r2SCAN+SOC run on trigonal MoSi4C5 in #156 finished: formation energy = -0.1 eV atom⁻¹
LAK run on monoclinic Ag2InAlS2Se2 in #5 (remark: doubtful: it includes the strain energy of another functional's geometry) finished: formation energy = -0.8 eV atom⁻¹